Computed values

formula; system; method; remark; harmonic wavenumber (intensity-weighted mean) [cm-1]; harmonic wavenumber with D in place of H [cm-1]
α-cristobalite SiO2(101) slab bearing 4.9 single silanols (≡Si-OH) per square nanometer of surface; "band of the Si-O stretch of OH bonded to Si (mixed with the motion of the slab's own bonds; bend of OH bonded to Si; the higher in wavenumber of 2 such; 6 modes per cell) at the reacting site before the step O-MoOCl3* + H2O → O-MoOCl2(OH)* + HCl (earlier: MoOCl4 binds at O-H and loses Cl as HCl), lateral cell size 1.6 nm²"; r²SCAN+rVV10; such values missed their lab check in r2SCAN+rVV10; 973; 954